Calculations on CoTe7S8O32 in P1 with r²SCAN (remark: the magnetic order is undecided) yield a magnetic moment of 0.06 μB/atom.
Calculations on CaIrB in C2/m with r²SCAN yield a magnetic moment of 0.00 μB/atom.
With r²SCAN, we obtain for V16Ti7SiO56 in R-3 a magnetic moment of 0.00 μB/atom.
With r²SCAN+rVV10, we obtain for Bi3Sc4Se in Cmmm a magnetic moment of 0.00 μB/atom.
With HSE06+D3, we obtain for hexagonal GST225 a magnetic moment of 0.00 μB/atom.
With HSE06, we obtain for InGa2AlO6 in C2/c a magnetic moment of 0.00 μB/atom.
Calculations on natisite-type lithium vanadyl silicate with r²SCAN+U yield a magnetic moment of 0.00 μB/atom.
With r²SCAN, we obtain for oP10-chromium tetraboride a magnetic moment of 0.00 μB/atom.
Calculations on Ca2LaAgF8 in I4/mmm with PBE0 yield a magnetic moment of 0.00 μB/atom.
Calculations on Au5Sn2 in C2/m with r²SCAN yield a magnetic moment of 0.00 μB/atom.
With r²SCAN, we obtain for Zn5Pr6 in I4/mmm (remark: 4f moments left out; the magnetic order is undecided) a magnetic moment of 0.06 μB/atom.
Calculations on scheelite-type BaWO4 in I41/a with r²SCAN yield a magnetic moment of 0.00 μB/atom.
With r²SCAN+rVV10, we obtain for Fe(CH6N4S)2(SCN)2 in P-1 a magnetic moment of 0.00 μB/atom.
With r²SCAN+U+rVV10, we obtain for Sn2MnO6 in Pbcn a magnetic moment of 0.00 μB/atom.
With r²SCAN, we obtain for NiZr2P2 in P63/mmc a magnetic moment of 0.00 μB/atom.
With r²SCAN+rVV10, we obtain for hexagonal barium metatitanate in P63/mmc a magnetic moment of 0.00 μB/atom.
Calculations on InMoZr2 in P4/mmm with r²SCAN yield a magnetic moment of 0.00 μB/atom.
With LDA, we obtain for Ni6InTe2 in I4mm a magnetic moment of 0.00 μB/atom.
With r²SCANh, we obtain for BGO (bismuth orthogermanate) a magnetic moment of 0.00 μB/atom.
Calculations on GaS2 in C2/m with r²SCAN+rVV10 yield a magnetic moment of 0.00 μB/atom.
Calculations on Cd3BiO6 in R-3 with r²SCAN yield a magnetic moment of 0.10 μB/atom.
With r²SCAN+rVV10, we obtain for Zn2BaSb2 in Pnma a magnetic moment of 0.00 μB/atom.
Calculations on NaRbS in P4/nmm with r²SCAN yield a magnetic moment of 0.00 μB/atom.
With r²SCAN, we obtain for GaHf3N in Cmcm a magnetic moment of 0.00 μB/atom.